First-principles data

SevenNet-0 (machine-learned potential) predicts that Ta3TeS (Cmcm) (remark: doubtful: it includes the strain energy of another functional's geometry) has an excess enthalpy over a mechanical mixture of I4/mmm Ta3Te2 and I4/mmm Ta3S2 of -16.87 meV atom⁻¹.